{"compound": "Pt3SiGe", "space_group": "Cmcm, No. 63", "method": "DFT (PBEsol)", "bulk modulus B [GPa]": 206}
{"compound": "NaGaVO4", "space_group": "I-4", "method": "DFT (PBEsol)", "bulk modulus B [GPa]": 42}
{"compound": "CuAl4", "space_group": "R-3m", "method": "HISS", "bulk modulus B [GPa]": 97}
{"compound": "Bi4As2Se3O", "space_group": "Cm, No. 8", "method": "DFT (PBEsol)", "bulk modulus B [GPa]": 36}